clean aluminum (111) surface, ordered monolayer of the carboxylic acid C19H38O2 (R-COOH → RCOO* + ½ H2, R = octadecyl) / r2SCAN+rVV10 on rev-vdW-DF2 geometries (remark: not checked against measurements; a thicker slab binds a little more weakly; a small difference, which magnifies errors) / reaction energy ΔEr per molecule inserted into the monolayer (from 3.63 to 4.15 molecules/nm², negative if downhill) -3.9 eV / reaction energy ΔEr per molecule inserted into the monolayer (from 4.15 to 4.84 molecules/nm², negative if downhill) -2.9 eV